- MgMn2SnO6 in No. 146, H_O (site 1 of 2), 1 out of 24: r²SCAN+rVV10 net spin moment of the cell 33 μB, largest spin moment on one atom 4.241 μB